Simulation summary

crystal & space group & system & functional & remark & result \\
\hline
silicon (amorphous, hydrogenated, 10 at.% H, cell formula H₁₂Si₁₀₈) & - & one NH3 molecule & transition-state theory on rev-vdW-DF2 on r2SCAN+rVV10 geometries & not checked against measurements; a learned potential made the glass; for the intact gas, which may also react with the glass; uncertain by an order of magnitude or more; a real film may be far more permeable; in some cells the gas only turns or shifts at the saddle, or the barrier is only a lower bound for its path, or a lower path may be missing, or the top is approximate, as no saddle converged, or what the saddle joins is unconfirmed, or another electronic state may be lower & log10 P (P in mol m⁻¹ s⁻¹ Pa⁻¹, dilute gas, 200 °C, median of 5 cells) -43.2; log10 P (P in mol m⁻¹ s⁻¹ Pa⁻¹, dilute gas, 400 °C, median of 5 cells) -35.0 \\
Ta (110), bare & - & reaction BuSH → SH* + C4H9* (BuSH = butanethiol), in-plane cell area 1.23 nm² & r2SCAN+rVV10 & - & qB(reacting C, TS) from Bader charge analysis -0.20 e; qB(reacting S, TS) from Bader charge analysis -0.63 e \\
bond scission of adsorbed HCO that gives CO* and H* on molybdenum (110) & - & - & r2SCAN+rVV10//rev-vdW-DF2 & the same calculation in rev-vdW-DF2 missed its lab check & activation energy (Ea) relative to the adsorbed reactant state 0.69 eV \\
bare (100) face of TiN & - & MoCl5 adsorbed on a full inhibitor layer of ethanol (bound by EtOH → C2H5O* + ½ H2; 6.7 per nm²), in-plane cell area 1.78 nm² & transition-state theory on optB88-vdW//r2SCAN+rVV10 & not checked against measurements; each molecule is taken to wait as the bound ion; the adsorbed precursor is ionized, so this holds only at about one per cell; with estimated vibrations & Arrhenius parameter Ea of molecular desorption at 400 °C 1.34 eV; log10 of the molecular desorption rate constant in s⁻¹ at 250 °C 3.9; log10 of the molecular desorption rate constant in s⁻¹ at 400 °C 6.8; log10 of the molecular desorption rate constant in s⁻¹ at 550 °C 8.6 \\
Zn-doped polar orthorhombic ZrO₂ (Pca2₁) with Zn on 3.12% of cation sites and charge-compensating vacancies on 1.56% of O sites & - & biaxially strained (0%) (111) film, one Zr₃₁ZnO₆₃ special quasi-random supercell, monodomain state, direction 1 the long axis and direction 3 the polar axis, with P measured from fluorite & DFT-r2SCAN & not checked against measurements & elastic stiffness coefficient c44 (Voigt notation) 78 GPa; elastic stiffness coefficient c55 (Voigt notation) 74 GPa; elastic stiffness coefficient c66 (Voigt notation) 108 GPa \\
CH₂C(O)CHNCH adsorbate on Cu(111) & - & - & rev-vdW-DF2 & - & q_ads (Bader) -0.73 e; adsorption-induced work function shift Δφ for a surface area of 0.9 nm² per adsorbate -0.50 eV; wavenumber of the stiffest harmonic adsorbate mode 3112 cm^-1 \\
InAs (indium arsenide) & F4̄3m & interstitial helium atom at a (110)-oriented antiphase boundary, after a lateral shift from the ideal structure, charge state 0 & PBEsol on r2SCAN geometries & not checked against measurements & segregation energy at the lowest-energy site in the fault (negative = bound) -0.012 eV; segregation energy at the lowest-energy site near the fault (negative = bound) -0.035 eV \\
diamond cubic Si & Fd3̄m & Mn at an interstitial site, +2 charge state, S = 5/2, nearly tetrahedral (Td) symmetry & PBEsol on HSE06 geometries & - & combined contribution of all manganese atoms to the net spin magnetisation 3.25 electrons; combined contribution of all silicon atoms to the net spin magnetisation 1.74 electrons \\
gas-phase reaction Hf(OMe)4(NH3) → Hf(OMe)4 + NH3 & - & - & PBE0-D3(BJ) & not checked against measurements & bond-breaking enthalpy at 298 K 55.9 kJ mol⁻¹; reaction entropy at a temperature of 298 K and a pressure of 1 bar 126 J/(mol K) \\
an isolated pair of neutral N and Na atoms & - & lowest electronic state found, relative to the separate atoms & scalar-relativistic LDA & not checked against measurements & interaction energy ΔE_int at 0.3 Å 840.2 eV; interaction energy ΔE_int at 0.35 Å 587.7 eV; interaction energy ΔE_int at 0.4 Å 417.0 eV; interaction energy ΔE_int at 0.45 Å 300.1 eV; interaction energy ΔE_int at 0.5 Å 218.6 eV; interaction energy ΔE_int at 0.6 Å 121.1 eV \\
amorphous InGaZnO_x (In/Ga/Zn molar ratio 1/3/2) & - & O atom (bonded to 3 In and 1 Zn; 3.48 Å from the defect) at interstitial H (charge +1; as a hydroxyl; nearest metals Zn at 2.4 Å, Zn at 2.5 Å, In at 2.6 Å, Zn at 2.7 Å and Zn at 3.0 Å) & DFT-r2SCAN & such values missed their lab check; a learned potential made the glass; the sign means little, as η is near 1 & C_Q(¹⁷O) 2.32 MHz; η (EFG) 0.91 \\
NiAl(110) with 9.7 fluorine atoms per square nanometre on the terrace & - & etch step *AlF2 + *F → AlF3(g) (the Al is an adatom, and takes F from the terrace), 0.92 nm² slab cell & RPBE//r2SCAN+rVV10 & not checked against measurements; other bonds change too & activation energy referenced to the starting configuration of the path 0.09 eV; activation energy of the reverse reaction, measured from the adsorbed products 0.24 eV; max_(i<j) (Ej − Ei) along the reaction path, including desorption 0.99 eV \\
zinc-blende BP & F-43m & Cr on B's site, charge +1, 2 unpaired electrons, no free-carrier scattering & HSE06 (partly with r2SCAN force constants) + T-matrix and Boltzmann transport & the same calculation in r2SCAN missed its lab check on dopants that give free carriers; leaves out scattering by the defect's spin or reorientation; from a small supercell, whose images affect the defect strongly & critical defect concentration for a 10% drop in κL at 300 K 1.3e+18 per cm³; critical defect concentration for a 50% drop in κL at 300 K 2.6e+19 per cm³ \\
a CuInP2S6-type monolayer of CuInP2S6 & - & at -2% biaxial strain, relaxed from a polar start, dipole pointing up & DFT-PBEsol & the same calculation in r2SCAN+rVV10 missed its lab check & height of the mobile cation above the layer's middle 1.378 Å \\
reaction Mo((CH3)3CN)2(HN(CH3)2)(N(CH3)2)N* → Mo((CH3)3CN)2(N(CH3)2)N* + HN(CH3)2* on Mo/N-terminated β-Mo2N(001) & - & - & optB88-vdW//rev-vdW-DF2 & this method puts whole depositions too far uphill; the program warned about an electronic state & surface reaction energy ΔE, each adsorbate in its own cell -1.47 eV \\
amorphous Ga₂O₃ (a-Ga₂O₃) & - & H atom (no metal; nearest O at 2.38 and 2.60 Å) with the most spin in its sphere at interstitial H (charge 0; as unbonded H; nearest metals Ga at 2.6 Å, Ga at 2.9 Å, Ga at 2.9 Å, Ga at 2.9 Å and Ga at 3.0 Å) & LAK on r2SCAN geometries & a learned potential made the glass; the structure isn't a minimum in HSE06; this form is never the stable one in HSE06 & ¹H Fermi contact hyperfine coupling 1373 MHz; smallest-magnitude principal value of the ¹H hyperfine tensor 1370 MHz; ¹H hyperfine coupling tensor principal component (intermediate in magnitude) 1373 MHz; ¹H A-tensor principal value (largest by absolute value) 1377 MHz \\
CoSi (cobalt silicide) & P2₁3 & N dopant on a Si site & RPBE & not checked against measurements & formation energy above that of the most favorable N site, at the Co-rich extreme where the formation energy of a native defect falls to zero 0.00 eV; formation energy above that of the most favorable N site, at the Si-rich extreme where the formation energy of a native defect falls to zero 1.81 eV; formation energy relative to the most stable N site, at the midpoint of the chemical potential range 0.19 eV \\
(0001) face of low quartz (α-SiO₂), terminated by geminal silanols at 9.7 per nm² & - & C atom (in C8H26N4Sn; bonded to 3 H and N; one of 8 alike) of reacted Sn(NMe2)4 (turned into C8H26N4Sn (with H2 from the slab, on O)), surface coverage 0.70 nm⁻² & r2SCAN+rVV10 & other products may be lower & r(C-H) 1.09 Å; r(C-N) 1.48 Å; height above the topmost non-hydrogen atom of the adsorbate-free surface 1.9 Å \\
alpha-GaN & - & Ir at an interstitial site, total spin moment of 0 μB in the +1 charge state and 1 μB in the 0 charge state & r2SCAN + one-dimensional multiphonon theory with HSE06 coupling & a lower electronic state was found; depends on where the coupling is taken; such values missed their lab check badly, and real capture can be far faster & direct multiphonon hole capture cross-section at 300 K, charge state 0 2.1e-16 cm² \\
H₂SO₄-facilitated splitting of the Si–N linkage of Si(NH₂)₃-N(SiH₃)₂ (a molecular model of silicon nitride) by water in aqueous media & - & 1 M pre-complexed etchant, +3 explicit H2O, associative route & B3LYP-D4/C-PCM & this method missed its lab check; probably overstates the barrier, as another protonated group would leave first; ωB97M-V's Si-N barriers are far below those from measured etch rates & Gibbs free energy rise ΔG (25 °C, between the two barrier-defining points of ωB97M-V) 68.9 kJ mol⁻¹ \\
oxidative attack of HO₂⁻ on the Si–Si bond of the Si(SiH₃)F₂–SiH₃ cluster model of Si in water & - & reactants plus 3 explicit H2O, etchant conc. 1 M, multistep oxidative route & B3LYP-D4/C-PCM & this method missed its lab check & Gibbs free energy rise ΔG (25 °C, between the two barrier-defining points of ωB97M-V) 18.2 kJ mol⁻¹ \\
intermetallic Al₃Sc & Pm3̄m & off-stoichiometric, +0.2 at.% Sc & RPBE + dilute-defect thermodynamics & the same calculation in r2SCAN missed its lab check on diffusion in compounds; a lower path may exist & apparent activation energy for diffusion by the Sc vacancy mechanism at 300 °C, including vacancy formation and migration 5.46 eV; total effective activation energy for diffusion by vacancy pairs (divacancies) at 300 °C, formation plus migration 4.62 eV \\
[Sb(H₂SiO₄)(OH)₂(H₂O)]⁻(aq) & - & seesaw, singlet, ligand bound by 1 O, protonated at O ×2; ligand, in any protonation state: silicate & ωB97M-V/SMD//B3LYP-D4 with 12 explicit outer waters & - & net intrinsic atomic orbital charge of the outer-sphere water molecules -0.20 e \\
Ru (0001), bare & - & reaction Ru(tmm)(CO)3 → C7H5O3Ru* + H* (by C-H scission; Ru(tmm)(CO)3 = tricarbonyl(trimethylenemethane)ruthenium) at a full inhibitor layer of HCOOH (bound by HCOOH → CHO2* + ½ H2; 7.6 per nm²), in-plane cell area 1.57 nm² & r2SCAN+rVV10 & not checked against measurements; a higher saddle may lie on the way; an unconfirmed saddle; the inhibitors move aside, over an unknown barrier & ETS relative to the separated reactants 2.55 eV; barrier height measured from the adsorbed state 3.16 eV; transition-state destabilization by the inhibitor (positive if raised), inhibited minus uninhibited surface at their respective best sites 6.18 eV \\
amorphous InGaZnO_x (In/Ga/Zn molar ratio 3/1/1) & - & O atom (neighbours Zn at 1.96 Å (which has 4 O), Zn at 2.01 Å (4 O), Zn at 2.03 Å (4 O), Zn at 2.05 Å (4 O)), pristine structure from quench run 4, 1 eV line broadening, absolute energy scale set by the measured peak of ZnO & LAK with a full core hole on r2SCAN geometries & not checked against measurements; a learned potential made the glass & maximum cross-section σ_max of the 1st of 2 O K-edge absorption peaks 1.48 Mb; cross section at the 2nd of 2 maxima in the O K-edge NEXAFS 0.42 Mb \\
unsupported (1̄01) nanosheet comprising 6 cationic layers of m-ZrO₂ (P21/c) & - & unpassivated & one-shot HSE06 on r2SCAN+rVV10 orbitals and geometries & not checked against measurements; the k-mesh can miss a band edge & ionization energy averaged over both surfaces 7.51 eV; average electron affinity (EA) of the top and bottom surfaces 1.90 eV; theoretical band gap (counting any surface states) 5.61 eV \\
ZnInGaO₄ (zinc indium gallium oxide) & R3m & Ce dopant on a Ga site & DD-RSH-CAM & a further charge may be stable; not checked against measurements & upper limit of the stable charge-state range 1 e; lowest stable defect charge state 0.00 e \\
homogeneous gas-phase protolytic reaction between GeH₄ and N₂H₄ producing GeH₃NHNH₂ and H₂ & - & - & ωB97M-V//ωB97X-D3(BJ) & - & ratio of the Eckart tunneling-corrected to the uncorrected rate constant for the highest TS at 100 °C 4.9; ratio of the Eckart tunneling-corrected to the uncorrected rate constant for the highest TS at 200 °C 2.4; ratio of the Eckart tunneling-corrected to the uncorrected rate constant for the highest TS at 300 °C 1.8; ratio of the Eckart tunneling-corrected to the uncorrected rate constant for the highest TS at 400 °C 1.5 \\
Ga-Zn-O in the amorphous phase (Ga:Zn at. ratio 1:1) & - & O atom (bonded to 3 Ga; 3.28 Å from the defect) at an O vacancy (charge +2; the missing O was bonded to 1 Ga and 2 Zn; nearest metals Ga at 1.8 Å, Zn at 2.1 Å, Zn at 2.2 Å, Ga at 3.2 Å and Zn at 3.5 Å) & DFT-r2SCAN & not checked against measurements; a learned potential made the glass; without the cell's charged background, about 0.2 eV higher per unit of positive charge; with the core hole its sign may differ & initial-state O 1s core-level shift (CLS) from the mean O binding energy in the defect-free film 0.32 eV; defect-induced initial-state shift in the O 1s binding energy of the same atom 0.45 eV \\
the gas-phase dissociative electron attachment e⁻ + CH3C≡CH → C2H⁻ + CH3 & - & parent molecule: propyne & r2SCAN-D4//ωB97X-D3(BJ) & not checked against measurements & thermochemical threshold Eth(0 K) 2.32 eV \\
wurtzite ZnO & P6₃mc & complex formed by a Zn vacancy and H at an interstitial site, charge -1, Cs symmetry, local vibrational mode: the highest of 5 found about its light atoms, mainly a stretch of O-H & PBEsol at r2SCAN's lattice & further local modes may be missing & harmonic wavenumber 3332 cm^-1 \\
amorphous InGaZnO_x (In/Ga/Zn molar ratio 2/1/1) & - & O atom (bonded to 3 In and 1 Ga; 2.99 Å from the defect) at an O vacancy (charge 0; the missing O was bonded to 4 In; nearest metals In at 1.7 Å, In at 1.9 Å, In at 2.4 Å, In at 2.7 Å and In at 3.6 Å) & HSE06 on r2SCAN geometries & such values missed their lab check; a learned potential made the glass & C_Q(¹⁷O) 4.30 MHz \\